Relaxed structures from a DFT study of CH3O adsorbed on Mo(110) precovered with 1.8 CH2CHCHCH2 per nm²

They can include metastable forms and reference structures, such as a clean host or a free molecule. Learned potentials proposed many of the starting structures, and made any amorphous part.

A slab (C9H15Mo64O), relaxed in rev-vdW-DF2 with the first 32 atoms held:
89
Lattice="10.9074 0 0 -3.6358 10.2836 0 0 0 22.5" pbc="T T F"
Mo 0 0 6
Mo 2.727 0 6
Mo 5.454 0 6
Mo 8.181 0 6
Mo -0.909 2.571 6
Mo 1.818 2.571 6
Mo 4.545 2.571 6
Mo 7.272 2.571 6
Mo -1.818 5.142 6
Mo 0.909 5.142 6
Mo 3.636 5.142 6
Mo 6.363 5.142 6
Mo -2.727 7.713 6
Mo 0 7.713 6
Mo 2.727 7.713 6
Mo 5.454 7.713 6
Mo 0.909 1.285 8.226
Mo 3.636 1.285 8.226
Mo 6.363 1.285 8.226
Mo 9.089 1.285 8.226
Mo 0 3.856 8.226
Mo 2.727 3.856 8.226
Mo 5.454 3.856 8.226
Mo 8.181 3.856 8.226
Mo -0.909 6.427 8.226
Mo 1.818 6.427 8.226
Mo 4.545 6.427 8.226
Mo 7.272 6.427 8.226
Mo -1.818 8.998 8.226
Mo 0.909 8.998 8.226
Mo 3.636 8.998 8.226
Mo 6.363 8.998 8.226
Mo 2.768 0.005 10.423
Mo 8.192 0.019 10.426
Mo -2.703 7.713 10.448
Mo -0.913 2.582 10.503
Mo 1.81 2.578 10.479
Mo 4.556 2.573 10.45
Mo 7.264 2.571 10.456
Mo 3.626 5.141 10.463
Mo 6.321 5.14 10.451
Mo 9.076 5.141 10.462
Mo 0.873 5.152 10.469
Mo -0.001 7.729 10.457
Mo 2.734 7.695 10.474
Mo 5.446 7.73 10.461
Mo -3.623 10.28 10.479
Mo 1.844 10.275 10.481
Mo 7.164 6.447 12.55
Mo 0.995 1.248 12.606
Mo 3.63 1.262 12.592
Mo 6.351 1.297 12.642
Mo 9.105 1.332 12.623
Mo 2.749 3.818 12.58
Mo 5.436 3.84 12.59
Mo 8.123 3.906 12.636
Mo 1.784 6.385 12.595
Mo 0.886 8.998 12.636
Mo 6.4 9.035 12.637
Mo -0.003 3.854 12.707
Mo -0.941 6.365 12.728
Mo -1.863 8.984 12.665
Mo 3.654 9.034 12.688
Mo 4.452 6.462 12.759
O -0.303 2.033 14.077
C 8.37 7.049 14.434
C -1.332 4.882 14.488
H 7.411 6.391 14.517
C 3.098 6.419 14.605
C -2.842 8.491 14.618
C 2.651 8.917 14.592
C 3.227 10.272 14.591
H 8.58 4.339 14.672
H 1.973 6.315 14.712
H 6.094 0.782 14.792
C 3.573 7.79 14.773
H 1.564 8.781 14.847
C -1.384 6.308 14.873
H 6.976 8.638 14.853
H -0.546 4.346 15.049
H 7.759 0.15 15.206
H 3.551 5.645 15.236
H 4.44 7.962 15.422
H -2.261 9.044 15.376
C -0.217 1.826 15.494
H -0.672 6.719 15.594
H -0.213 0.745 15.705
H 0.714 2.279 15.873
H 9.817 2.289 15.981

A slab (C9H15Mo64O), relaxed in rev-vdW-DF2 with the first 32 atoms held:
89
Lattice="10.9074 0 0 -3.6358 10.2836 0 0 0 22.5" pbc="T T F"
Mo 0 0 6
Mo 2.727 0 6
Mo 5.454 0 6
Mo 8.181 0 6
Mo -0.909 2.571 6
Mo 1.818 2.571 6
Mo 4.545 2.571 6
Mo 7.272 2.571 6
Mo -1.818 5.142 6
Mo 0.909 5.142 6
Mo 3.636 5.142 6
Mo 6.363 5.142 6
Mo -2.727 7.713 6
Mo 0 7.713 6
Mo 2.727 7.713 6
Mo 5.454 7.713 6
Mo 0.909 1.285 8.226
Mo 3.636 1.285 8.226
Mo 6.363 1.285 8.226
Mo 9.089 1.285 8.226
Mo 0 3.856 8.226
Mo 2.727 3.856 8.226
Mo 5.454 3.856 8.226
Mo 8.181 3.856 8.226
Mo -0.909 6.427 8.226
Mo 1.818 6.427 8.226
Mo 4.545 6.427 8.226
Mo 7.272 6.427 8.226
Mo -1.818 8.998 8.226
Mo 0.909 8.998 8.226
Mo 3.636 8.998 8.226
Mo 6.363 8.998 8.226
Mo 4.537 2.545 10.437
Mo 0.922 5.141 10.43
Mo -0.015 7.693 10.432
Mo 4.533 10.277 10.443
Mo 10.894 0.014 10.462
Mo 1.807 2.575 10.478
Mo 7.264 2.582 10.453
Mo 9.977 2.587 10.498
Mo -1.798 5.148 10.482
Mo 3.656 5.124 10.472
Mo 6.388 5.144 10.472
Mo -2.73 7.738 10.452
Mo 2.729 7.701 10.464
Mo 5.433 7.733 10.485
Mo -0.895 10.267 10.467
Mo 1.848 10.268 10.46
Mo 1.001 1.242 12.635
Mo 3.631 1.259 12.602
Mo 6.445 1.269 12.582
Mo 9.111 1.355 12.619
Mo 2.722 3.9 12.638
Mo -0.822 6.383 12.559
Mo 1.872 6.369 12.587
Mo 7.285 6.499 12.585
Mo 6.364 9.029 12.6
Mo -1.87 9.066 12.629
Mo -0.014 3.882 12.669
Mo 5.44 3.861 12.694
Mo 4.53 6.44 12.655
Mo 0.896 8.976 12.654
Mo 8.084 3.966 12.775
Mo 3.619 9.047 12.768
O -0.304 2.161 14.052
C -0.431 8.797 14.534
C 4.141 3.821 14.595
C 5.214 4.828 14.6
C 7.71 5.277 14.598
C 0.647 9.797 14.63
C 3.135 10.264 14.633
H 6.441 1.06 14.723
H 7.408 6.369 14.687
H 3.131 4.268 14.793
C 6.594 4.348 14.773
H -1.441 9.244 14.76
C 2.025 9.323 14.77
H 4.027 0.554 14.933
H 4.973 5.892 14.865
H -0.295 7.859 15.093
H 4.293 2.924 15.21
H 8.587 5.139 15.243
H 4.004 10.125 15.287
H 6.738 3.485 15.436
H 2.185 8.413 15.358
C -0.258 2.09 15.485
H -0.323 1.035 15.794
H 0.688 2.529 15.837
H 9.798 2.656 15.898

A slab (C9H15Mo64O), relaxed in rev-vdW-DF2 with the first 32 atoms held:
89
Lattice="10.9074 0 0 -3.6358 10.2836 0 0 0 22.5" pbc="T T F"
Mo 0 0 6
Mo 2.727 0 6
Mo 5.454 0 6
Mo 8.181 0 6
Mo -0.909 2.571 6
Mo 1.818 2.571 6
Mo 4.545 2.571 6
Mo 7.272 2.571 6
Mo -1.818 5.142 6
Mo 0.909 5.142 6
Mo 3.636 5.142 6
Mo 6.363 5.142 6
Mo -2.727 7.713 6
Mo 0 7.713 6
Mo 2.727 7.713 6
Mo 5.454 7.713 6
Mo 0.909 1.285 8.226
Mo 3.636 1.285 8.226
Mo 6.363 1.285 8.226
Mo 9.089 1.285 8.226
Mo 0 3.856 8.226
Mo 2.727 3.856 8.226
Mo 5.454 3.856 8.226
Mo 8.181 3.856 8.226
Mo -0.909 6.427 8.226
Mo 1.818 6.427 8.226
Mo 4.545 6.427 8.226
Mo 7.272 6.427 8.226
Mo -1.818 8.998 8.226
Mo 0.909 8.998 8.226
Mo 3.636 8.998 8.226
Mo 6.363 8.998 8.226
Mo 8.186 0.026 10.435
Mo 0.895 5.13 10.426
Mo 2.726 0.017 10.471
Mo 5.452 -0.001 10.484
Mo -0.898 2.59 10.467
Mo 1.809 2.562 10.459
Mo 4.544 2.574 10.458
Mo 7.277 2.57 10.468
Mo 3.621 5.138 10.452
Mo 6.348 5.149 10.459
Mo 9.081 5.155 10.469
Mo -2.727 7.711 10.471
Mo -0.013 7.721 10.481
Mo 2.737 7.717 10.455
Mo 5.459 7.727 10.451
Mo -3.632 10.275 10.47
Mo 1.716 6.446 12.549
Mo 3.666 1.306 12.622
Mo 6.317 1.367 12.627
Mo -0.029 3.858 12.617
Mo 2.777 3.877 12.603
Mo 5.45 3.898 12.618
Mo 8.125 3.854 12.633
Mo -0.878 6.389 12.631
Mo -1.82 9.015 12.648
Mo 3.585 8.951 12.62
Mo 6.282 8.986 12.564
Mo 9.084 1.223 12.664
Mo 0.936 1.332 12.696
Mo 4.546 6.421 12.723
Mo 7.267 6.439 12.658
Mo 0.924 9.086 12.706
O -2.159 7.317 14.067
C 2.956 7.047 14.415
C 7.999 2.154 14.457
C 4.157 4.87 14.452
H 1.997 6.382 14.504
C 0.318 2.513 14.611
H 3.157 4.345 14.642
C 2.632 8.49 14.599
H 8.167 3.235 14.748
H -0.247 3.484 14.73
H 6.968 1.869 14.79
C 8.996 1.191 14.911
C 10.411 1.331 14.854
C 4.112 6.297 14.858
H 1.544 8.623 14.855
H 4.94 4.294 14.988
H 1.242 2.561 15.202
H 8.624 0.261 15.345
H 0.044 0.468 15.263
H 3.201 9.051 15.361
C -2.119 7.268 15.5
H 4.815 6.691 15.596
H -2.17 6.217 15.827
H -1.181 7.727 15.851
H 7.927 7.826 15.901

A slab (C9H15Mo64O), relaxed in rev-vdW-DF2 with the first 32 atoms held:
89
Lattice="10.9074 0 0 -3.6358 10.2836 0 0 0 22.5" pbc="T T F"
Mo 0 0 6
Mo 2.727 0 6
Mo 5.454 0 6
Mo 8.181 0 6
Mo -0.909 2.571 6
Mo 1.818 2.571 6
Mo 4.545 2.571 6
Mo 7.272 2.571 6
Mo -1.818 5.142 6
Mo 0.909 5.142 6
Mo 3.636 5.142 6
Mo 6.363 5.142 6
Mo -2.727 7.713 6
Mo 0 7.713 6
Mo 2.727 7.713 6
Mo 5.454 7.713 6
Mo 0.909 1.285 8.226
Mo 3.636 1.285 8.226
Mo 6.363 1.285 8.226
Mo 9.089 1.285 8.226
Mo 0 3.856 8.226
Mo 2.727 3.856 8.226
Mo 5.454 3.856 8.226
Mo 8.181 3.856 8.226
Mo -0.909 6.427 8.226
Mo 1.818 6.427 8.226
Mo 4.545 6.427 8.226
Mo 7.272 6.427 8.226
Mo -1.818 8.998 8.226
Mo 0.909 8.998 8.226
Mo 3.636 8.998 8.226
Mo 6.363 8.998 8.226
Mo 0.916 5.141 10.443
Mo -1.819 5.163 10.426
Mo 5.466 7.705 10.442
Mo 10.892 0.006 10.478
Mo -0.909 2.591 10.461
Mo 1.834 2.561 10.455
Mo 4.543 2.57 10.481
Mo 7.284 2.553 10.468
Mo 3.643 5.136 10.48
Mo 6.39 5.136 10.47
Mo -0.007 7.7 10.472
Mo 2.728 7.723 10.466
Mo 8.171 7.718 10.462
Mo -0.901 10.262 10.458
Mo 1.791 10.276 10.45
Mo 4.554 10.273 10.471
Mo 6.396 1.228 12.556
Mo 0.873 1.296 12.578
Mo 0.062 3.802 12.57
Mo 2.651 3.896 12.622
Mo -0.882 6.43 12.562
Mo 4.568 6.413 12.582
Mo 7.238 6.428 12.648
Mo 3.711 8.944 12.56
Mo 6.384 8.988 12.622
Mo -1.825 9.051 12.636
Mo 3.639 1.306 12.673
Mo 5.462 3.807 12.71
Mo 8.15 3.869 12.689
Mo 1.789 6.388 12.702
Mo 0.931 9.042 12.698
Mo 9.046 1.308 12.78
O 3.869 3.006 14.105
C 7.698 1.258 14.603
C 7.855 5.112 14.611
C 0.458 6.496 14.604
C -0.341 9.592 14.551
H 6.564 1.218 14.671
C 7.289 3.756 14.656
H -0.629 6.757 14.707
C 8.22 2.618 14.763
H 7.098 5.904 14.844
C 1.318 7.648 14.838
H -1.271 9.006 14.801
H 3.165 0.339 14.929
C 0.938 9.02 14.939
H 6.244 3.619 14.998
H 8.779 5.276 15.18
H 0.692 5.601 15.194
H 2.314 7.435 15.244
H 8.095 0.474 15.259
H 9.108 2.76 15.39
H 1.665 9.689 15.408
C 3.682 3.088 15.524
H 2.668 2.738 15.777
H 3.801 4.135 15.844
H 4.433 2.454 16.026

A slab (C8H12Mo64), relaxed in rev-vdW-DF2 with the first 32 atoms held:
84
Lattice="10.9074 0 0 -3.6358 10.2836 0 0 0 22.5" pbc="T T F"
Mo 0 0 6
Mo 2.727 0 6
Mo 5.454 0 6
Mo 8.181 0 6
Mo -0.909 2.571 6
Mo 1.818 2.571 6
Mo 4.545 2.571 6
Mo 7.272 2.571 6
Mo -1.818 5.142 6
Mo 0.909 5.142 6
Mo 3.636 5.142 6
Mo 6.363 5.142 6
Mo -2.727 7.713 6
Mo 0 7.713 6
Mo 2.727 7.713 6
Mo 5.454 7.713 6
Mo 0.909 1.285 8.226
Mo 3.636 1.285 8.226
Mo 6.363 1.285 8.226
Mo 9.089 1.285 8.226
Mo 0 3.856 8.226
Mo 2.727 3.856 8.226
Mo 5.454 3.856 8.226
Mo 8.181 3.856 8.226
Mo -0.909 6.427 8.226
Mo 1.818 6.427 8.226
Mo 4.545 6.427 8.226
Mo 7.272 6.427 8.226
Mo -1.818 8.998 8.226
Mo 0.909 8.998 8.226
Mo 3.636 8.998 8.226
Mo 6.363 8.998 8.226
Mo 10.903 0.005 10.45
Mo 4.533 2.548 10.434
Mo 0.925 5.126 10.444
Mo -0.017 7.69 10.434
Mo 1.814 2.568 10.464
Mo 7.26 2.59 10.46
Mo 9.98 2.586 10.489
Mo -1.808 5.142 10.483
Mo 3.658 5.122 10.469
Mo 6.384 5.144 10.471
Mo -2.733 7.737 10.457
Mo 2.731 7.701 10.461
Mo 5.433 7.733 10.486
Mo -0.9 10.271 10.479
Mo 1.85 10.267 10.459
Mo 4.55 10.28 10.459
Mo -0.821 6.404 12.546
Mo 0.925 1.299 12.609
Mo 3.65 1.257 12.595
Mo 6.409 1.269 12.571
Mo 9.14 1.29 12.58
Mo 0.019 3.864 12.627
Mo 1.887 6.379 12.582
Mo 7.295 6.487 12.581
Mo 6.369 9.036 12.617
Mo -1.858 9.063 12.625
Mo 2.723 3.896 12.65
Mo 5.445 3.851 12.688
Mo 4.543 6.439 12.652
Mo 0.9 8.977 12.664
Mo 8.152 3.925 12.761
Mo 3.607 9.042 12.773
C -0.426 8.829 14.545
C 6.784 0.004 14.623
C 4.157 3.836 14.598
C 5.244 4.828 14.598
C 7.744 5.249 14.582
C 0.656 9.826 14.629
H 6.463 1.086 14.707
H 7.452 6.345 14.675
H 3.155 4.293 14.808
C 6.617 4.338 14.764
H -1.432 9.277 14.769
C 2.036 9.352 14.771
H 4.038 0.586 14.923
H 5.017 5.898 14.855
H -0.288 7.894 15.106
H 4.305 2.937 15.211
H 8.621 5.101 15.222
H 4.022 10.152 15.272
H 6.758 3.466 15.415
H 2.194 8.448 15.371
